Simulation summary

r²SCAN+rVV10 run on Tl2S (space group P31m) finished: static dielectric constant ε0 = 28
DFT (r2SCAN) run on K2NaZn3P3 (space group P-62m, hexagonal) finished: static dielectric constant ε0 = 12
r²SCAN+D4 run on monoclinic aluminum orthoniobate (space group C2/m, monoclinic) finished: static dielectric constant ε0 = 12; vs experiment: static permittivity = 12 (ceramic, microwave frequency)
DFT (r2SCAN) run on K2ZrAs2O6 (space group R-3m, rhombohedral) finished: static dielectric constant ε0 = 16
r²SCAN+rVV10 run on RbZn2Cl5 (space group P31m, trigonal) finished: static dielectric constant ε0 = 7
r²SCAN+rVV10 run on CsPbCl2F (space group Amm2, orthorhombic) finished: static dielectric constant ε0 = 14
r²SCAN+rVV10 run on NaBi(IO3)4 (space group P21212) finished: static dielectric constant ε0 = 16
DFT (r2SCAN) run on tungsten(V) oxytribromide (space group C2/m, monoclinic) finished: static dielectric constant ε0 = 65